Formula & Space group & Method & Share of the positive part of the expansion at 300 K that modes with a negative Grüneisen parameter cancel, by r2SCAN [%] & Mean linear thermal expansion at 300 K in the full quasi-harmonic approximation by r2SCAN [10⁻⁶/K] \\
\hline
Mg₃MoO₆ & R3, No. 146 & DFT-r2SCAN & 0.00 & 10.0 \\